Compound  Space group  Theory  Atomic volume [A^3/atom]
SrHfO₃  Pnma, #62  GGA-PBE  14.0